InMnGaF6 (P312, No. 149), (0001) biaxial strain, ε∥ = +3%, ε⊥ = 0
functional: DFT-r2SCAN
frequency of the lowest Γ-point optical mode (negative values denote imaginary frequencies): 34.07 cm⁻¹

BaLaIr (P3m1, No. 156)
functional: DFT-HSE06
volume: 39.1 Å³/atom

LiIrBiAsO6 (R3, No. 146)
functional: r2SCAN+rVV10
volume: 12.0 Å³/atom

LaNiGe2 (R-3m, No. 166)
functional: DFT-r2SCAN
heat of formation: -0.72 eV atom⁻¹